Task: estimate the DFT (r2SCAN) result for the (010) surface of monoclinic Sc₂GaAlN₄ (space group C2/m) (t_film = 7.7 Å).
Answer: surface energy 2.66 J/m2

Task: estimate the r2SCAN+rVV10 result for the (11-20) surface of trigonal CsInVCl₆ (space group P312) (t_film = 6.5 Å) (remark: not the ground state).
Answer: electron affinity 3.72 eV

Task: estimate the DFT (r2SCAN) result for HfTiSiGe (space group P21/m).
Answer: formation energy -0.73 eV/atom

Task: estimate the DFT (PBEsol) result for the (001) surface of monoclinic LiBeN (space group P2₁/c) (t_film = 7.1 Å).
Answer: electron affinity 3.73 eV

Q: What does DFT (PBEsol) give for a neutral sulfur vacancy defect (6-fold site) in a sheet of CaBi₂S₄ (calculated in a cell of 28 atoms) (remark: doubtful)?
A: The ionization potential is 5.22 eV.

Q: What does r2SCAN+rVV10 give for trigonal SrBi₂O₆ (space group P-31m)?
A: The electron effective mass is 0.40 m_e.

Task: estimate the DFT (r2SCAN) result for the (110) surface of HfZrMoZn (space group F-43m) (7.0 Å film).
Answer: mean distance to the nearest neighbour 2.791 Å, distance between the film's outermost nuclei 4.671 Å and shortest distance between two atoms 2.720 Å

Task: estimate the DFT (r2SCAN) result for the (100) surface of monoclinic SrCa₂Cu₉ (space group C2/m) (t_film = 4.2 Å).
Answer: surface energy 0.99 J/m2

Q: What does DFT (PBEsol) give for a neutral chromium vacancy defect (next to 2 Co, 4 Cr and 6 Hf) in orthorhombic HfCrCo (space group Amm2) (36-atom cell, μ_i = μ_i(pure element))?
A: The formation energy is 2.77 eV.

Task: estimate the rev-vdW-DF2 result for a neutral Nb-on-W antisite (site 3 of 3) in NbW3S5Se3 (space group P3m1) (36-atom cell).
Answer: density of states within about 0.4 eV of the Fermi level 0.322 states/eV per atom

Q: What does PET-OMat-S (machine-learned potential) give for a neutral tellurium vacancy defect in trigonal SnTe₂ (tin ditelluride) (space group P-3m1) (27-atom supercell, Te-rich conditions) (remark: doubtful: it relaxed to a cell whose proportions differ from the given one's by over 8%)?
A: The formation energy is 0.36 eV.

Q: What does DFT (r2SCAN) give for La3GaO (space group C2/m)?
A: The volume is 29.1 Å³/atom.